Q: What does DFT (r2SCAN) give for CaFe2O4-type strontium yttrium oxide?
A: The net spin moment is 0.00 Bohr magnetons per atom.

Q: What does DFT (r2SCAN) give for ZrIBr [Pnnm]?
A: The net spin moment is 0.00 Bohr magnetons per atom.

Task: estimate the DFT (r2SCAN) result for Ta₂Nb₄PtAl [#47].
Answer: net spin moment 0.00 Bohr magnetons per atom

Task: estimate the r2SCAN+rVV10 result for IrPdIn₂ [#123].
Answer: net spin moment 0.00 Bohr magnetons per atom

Q: What does r2SCAN+U give for α-gallium oxide [#167]?
A: The net spin moment is 0.00 Bohr magnetons per atom.

Q: What does r2SCAN+U give for wolframite-type iron(II) molybdate (remark: the magnetic order is undecided)?
A: The net spin moment is 0.67 Bohr magnetons per atom.

Task: estimate the hybrid DFT (HSE06) result for K2WO3(TeO3) [P21/m].
Answer: net spin moment 0.00 Bohr magnetons per atom

Task: estimate the DFT (r2SCAN) result for ThIrSb [#186].
Answer: net spin moment 0.00 Bohr magnetons per atom

Q: What does r2SCAN+rVV10 give for KAlTe₂ [#140]?
A: The net spin moment is 0.00 Bohr magnetons per atom.

Q: What does r2SCAN+U give for V₂SiO₄ [#227]?
A: The net spin moment is 0.00 Bohr magnetons per atom.

Task: estimate the DFT (r2SCAN) result for tantalum oxytribromide (TaOBr₃) [#12].
Answer: net spin moment 0.00 Bohr magnetons per atom

Q: What does DFT (r2SCAN) give for CaTm5MgS8 [P42/mmc] (remark: 4f moments left out)?
A: The net spin moment is 0.00 Bohr magnetons per atom.

Task: estimate the DFT (r2SCAN) result for Sr₄Re₆O₁₉ [#201] (remark: the magnetic order is undecided).
Answer: net spin moment 0.00 Bohr magnetons per atom

Q: What does r2SCAN+rVV10 give for K11Bi5O12 [P1]?
A: The net spin moment is 0.00 Bohr magnetons per atom.

Q: What does DFT (r2SCAN) give for SrLa₂C₆ [#166]?
A: The net spin moment is 0.00 Bohr magnetons per atom.

Q: What does DFT (r2SCAN) give for Sc₈MoB₁₂O₃ [#164]?
A: The net spin moment is 0.00 Bohr magnetons per atom.